{"formula": "Al-terminated θ-CuAl2(110)/Al2-terminated θ-CuAl2(110) interface with 3.3 × 10¹⁴ C atoms/cm²", "case": "listed from the bottom up, close-packed rows parallel", "xc": "PBEsol + Landauer transport", "remark": "the same calculation in r2SCAN missed its lab check on sharp joins of pure metals; an idealized interface", "resistance-area product [fΩ m²]": 0.735, "mean electron reflectance [%]": 40.4, "Landauer conductance per unit area [×10¹⁵ S/m²]": 0.5499}
{"formula": "~15 Å melt-quenched TiN barrier between hcp Ru(0001) contacts", "case": "the lowest in energy of 3 small samples, listed from the bottom up, close-packed rows parallel", "xc": "r2SCAN + Landauer transport", "remark": "this method missed its lab check on sharp joins of pure metals; a learned potential made the glass", "resistance-area product [fΩ m²]": 7.14, "mean electron reflectance [%]": 92.4, "Landauer conductance per unit area [×10¹⁵ S/m²]": 0.1293}
{"formula": "the Σ19 (331)[1-10] symmetric tilt grain boundary in fcc Cu", "xc": "LAK + Landauer transport", "remark": "the same calculation in r2SCAN missed its lab check", "resistance-area product [fΩ m²]": 0.265, "mean electron reflectance [%]": 23.4, "Landauer conductance per unit area [×10¹⁵ S/m²]": 0.8839}
{"formula": "Σ75 (7-51)[11-2] symmetric tilt grain boundary in bcc W", "xc": "PBEsol + SOC + Landauer transport", "remark": "the same calculation in r2SCAN missed its lab check", "resistance-area product [fΩ m²]": 1.31, "mean electron reflectance [%]": 50.3, "Landauer conductance per unit area [×10¹⁵ S/m²]": 0.3830}